1. TaVSn₂S₆TeSe in P3m1, biaxially strained by +0.8% in the (0001) plane: vdW-DF-cx average DOS within approximately ±0.4 eV of the Fermi level 0.404 states/eV per atom, spin polarization near EF 39.98 %, largest local magnetic moment (spin contribution) 1.354 μB
2. Pt₃NiSi₄ in Cmc2₁, biaxially strained by -3% in the (001) plane: PW91 average DOS within approximately ±0.4 eV of the Fermi level 0.267 states/eV per atom
3. Ga₃N₂As in P6₃mc, at the lattice parameters of Ga₃N₂P: DFT (PBEsol) average DOS within approximately ±0.4 eV of the Fermi level 0.103 states/eV per atom
4. Ge₃Si₃C in Cm, uniaxial strain ε = -1% along [001]: DFT (PBEsol) average DOS within approximately ±0.4 eV of the Fermi level 0.075 states/eV per atom
5. trinickel boride in Pnma, at 6 gigapascals: WC average DOS within approximately ±0.4 eV of the Fermi level 0.868 states/eV per atom
6. Cr3SiO8 in Pmmm: DFT (PBE) average DOS within approximately ±0.4 eV of the Fermi level 0.313 states/eV per atom, spin polarization near EF 99.40 %, largest local magnetic moment (spin contribution) 1.761 μB
7. Mo₃SnS₈ in P6̄m2, biaxially strained by +1% in the (0001) plane: DFT (LDA) average DOS within approximately ±0.4 eV of the Fermi level 0.089 states/eV per atom
8. In₅AlAs₆ in Immm: DFT (PBE) average DOS within approximately ±0.4 eV of the Fermi level 0.417 states/eV per atom
9. Ta₂NbC₃ in C2/m, C2/m atomic arrangement: r²SCAN+rVV10 average DOS within approximately ±0.4 eV of the Fermi level 0.315 states/eV per atom
10. Co3C in Pnma: DFT (r2SCAN) average DOS within approximately ±0.4 eV of the Fermi level 0.851 states/eV per atom, spin polarization near EF -61.01 %, largest local magnetic moment (spin contribution) 1.324 μB
11. Ti₆AgAu in P4/mmm, P4/mmm-type order, 67% pairs of dissimilar atoms: optB86b-vdW average DOS within approximately ±0.4 eV of the Fermi level 1.592 states/eV per atom
12. ZrAl5C6 in C2/m: DFT (PBE) average DOS within approximately ±0.4 eV of the Fermi level 0.528 states/eV per atom
13. ZrTa₃Nb₄N₈ in P3m1, biaxially strained by -0.75% in the (0001) plane: WC average DOS within approximately ±0.4 eV of the Fermi level 0.232 states/eV per atom
14. Au₉In₂Sn in P3̄m1: SCAN average DOS within approximately ±0.4 eV of the Fermi level 0.315 states/eV per atom
15. In₂Os₂O₇ in Fd3̄m: SCAN average DOS within approximately ±0.4 eV of the Fermi level 0.228 states/eV per atom, spin polarization near EF -85.55 %, largest local magnetic moment (spin contribution) 1.581 μB
16. antiperovskite Fe₃GaN, ferromagnetic configuration: DFT (PBEsol) (remark: doubtful: the average over energy may be far from the value at the Fermi level itself, and can even change the other way) average DOS within approximately ±0.4 eV of the Fermi level 0.945 states/eV per atom